First-principles data

| compound | symmetry | method | remark | result | expt. |
|---|---|---|---|---|---|
| Ca2O6WZr | P2_1/c | HSE06 hybrid DFT | - | calculated direct band gap 1.52 eV | - |
| Ge2Se2SnTe | Cmc2_1 | HSE06 hybrid DFT | - | calculated direct band gap 0.86 eV; calculated band gap in the presence of spin-orbit coupling 0.68 eV; calculated minimum direct band gap with spin-orbit coupling 0.71 eV | - |
| Na2SnAs2Se6 | P-3 | HSE06 hybrid DFT | - | calculated direct band gap 1.53 eV; calculated band gap in the presence of spin-orbit coupling 0.98 eV; calculated minimum direct band gap with spin-orbit coupling 1.45 eV | - |
| AgCuSc2O4 | P-6m2 | HSE06 hybrid DFT | - | calculated direct band gap 3.57 eV; calculated band gap in the presence of spin-orbit coupling 3.06 eV | - |
| lindgrenite (Cu3H2Mo2O10) | - | HSE06 hybrid DFT | - | calculated direct band gap 3.87 eV | - |
| O6Si2SnZn | C2/c | r2SCAN meta-GGA | - | calculated direct band gap 3.69 eV; calculated band gap in the presence of spin-orbit coupling 3.59 eV | - |
| C8H6BrN3O2 | P-1 | HSE06 hybrid DFT | - | calculated direct band gap 3.94 eV; calculated band gap in the presence of spin-orbit coupling 3.75 eV | - |
| Er2LaTe6Tl3 | C2/m | r²SCAN+rVV10 | 4f levels left out | calculated direct band gap 1.43 eV; calculated band gap in the presence of spin-orbit coupling 0.80 eV; calculated minimum direct band gap with spin-orbit coupling 1.23 eV | - |
| NaO7P2Rh | P2_1 | HSE06 hybrid DFT | - | calculated direct band gap 3.67 eV; calculated band gap in the presence of spin-orbit coupling 3.52 eV | - |
| LaTb2Te6Tl3 | C2/m | HSE06 hybrid DFT | 4f levels left out | calculated direct band gap 1.81 eV; calculated band gap in the presence of spin-orbit coupling 0.97 eV; calculated minimum direct band gap with spin-orbit coupling 1.62 eV | - |
| BaSrHgSb2 | Cmc21 | HSE06 hybrid DFT | - | calculated direct band gap 0.60 eV; calculated band gap in the presence of spin-orbit coupling 0.41 eV; calculated minimum direct band gap with spin-orbit coupling 0.41 eV | - |
| BK2LiS3 | C2 | HSE06 hybrid DFT | - | calculated direct band gap 4.17 eV; calculated band gap in the presence of spin-orbit coupling 4.09 eV | - |
| C15H17IO3 | P-1 | HSE06 hybrid DFT | - | calculated direct band gap 4.19 eV; calculated band gap in the presence of spin-orbit coupling 4.16 eV; calculated minimum direct band gap with spin-orbit coupling 4.18 eV | - |
| La2O7Pb4 | P-1 | HSE06 hybrid DFT | - | calculated direct band gap 3.18 eV; calculated band gap in the presence of spin-orbit coupling 3.05 eV; calculated minimum direct band gap with spin-orbit coupling 3.07 eV | - |
| Y2GeRuO8 | C2 | r2SCAN meta-GGA | - | calculated direct band gap 0.67 eV | - |
| Ca3NaO6Ru | R-3c | HSE06 hybrid DFT | - | calculated direct band gap 2.85 eV | - |
| CdLi4O3 | R-3m | HSE06 hybrid DFT | - | calculated direct band gap 4.22 eV; calculated band gap in the presence of spin-orbit coupling 4.13 eV | - |
| Fr2Li3Br5 | C2/m | HSE06 hybrid DFT | - | calculated direct band gap 5.33 eV; calculated band gap in the presence of spin-orbit coupling 5.16 eV; calculated minimum direct band gap with spin-orbit coupling 5.16 eV | - |
| ZnCm6Si2S14 | P3 | HSE06 hybrid DFT | - | calculated direct band gap 3.05 eV; calculated band gap in the presence of spin-orbit coupling 2.85 eV | - |
| RbNpSe2 | R-3m | HSE06 hybrid DFT | - | calculated direct band gap 1.67 eV | - |
| BaSrTe2 | R-3m | HSE06 hybrid DFT | - | calculated direct band gap 2.93 eV; calculated band gap in the presence of spin-orbit coupling 2.03 eV; calculated minimum direct band gap with spin-orbit coupling 2.66 eV | - |
| 57R-CSi | - | HSE06 hybrid DFT | - | calculated direct band gap 3.94 eV; calculated band gap in the presence of spin-orbit coupling 2.73 eV | CSi (cubic, F-43m): smallest direct gap = 6.0 eV (300 K); CSi (phase not stated): band gap = 2.3 eV (298 K, one of two polymorphs) |
| Al3CrO8Zn2 | R-3m | HSE06 hybrid DFT | - | calculated direct band gap 5.40 eV | - |
| C4H4Br2CuN8O6 | P2_1/c | HSE06 hybrid DFT | - | calculated direct band gap 3.67 eV | - |
| ErLi2S4Tm | P2/m | HSE06 hybrid DFT | 4f levels left out | calculated direct band gap 2.96 eV | - |
| BaO8SnV2 | P-3 | HSE06 hybrid DFT | - | calculated direct band gap 5.07 eV; calculated band gap in the presence of spin-orbit coupling 4.95 eV; calculated minimum direct band gap with spin-orbit coupling 5.07 eV | - |
| C9H8N2O2S | P2_1 | r²SCAN+rVV10 | - | calculated direct band gap 3.76 eV | - |
| Ag2CaCl6Na2 | C2/m | HSE06 hybrid DFT | - | calculated direct band gap 4.77 eV; calculated band gap in the presence of spin-orbit coupling 4.57 eV | - |
| ClF6Rb | R-3 | HSE06 hybrid DFT | - | calculated direct band gap 4.63 eV; calculated band gap in the presence of spin-orbit coupling 4.57 eV | - |
| C20H36Cl2CuN12O8 | P-1 | r²SCAN+rVV10 | - | calculated direct band gap 2.12 eV | - |
| Li3Mg2Se6U | C2/m | HSE06 hybrid DFT | - | calculated direct band gap 2.15 eV | - |
| Fe4La3O12Y | Pm | HSE06 hybrid DFT | - | calculated direct band gap 3.64 eV | - |